Computed values

Crystal, Symmetry, Theory, ρλ product along [001] [10⁻¹⁶ Ω m²]
La-Cu compound LaCu4, No. 139, PBEsol, 15.22
Zr3Au2Cd, P4/mmm, PBEsol, 13.45